{"formula": "Ga3AlP2As2", "sg": "R3m", "xc": "RS-DDH", "calculated band gap [eV]": 1.86}
{"formula": "TiNi₂P₂", "sg": "I4/mmm, no. 139", "xc": "DFT (LDA)", "calculated band gap [eV]": 0.00}